Calculated properties

## monoclinic LaIr3B [Cm]
r2SCAN results
magnetic moment per atom: 0.0 μ_B/atom

## Sr3CrN3 [P63/m]
r2SCAN results
magnetic moment per atom: 0.0 μ_B/atom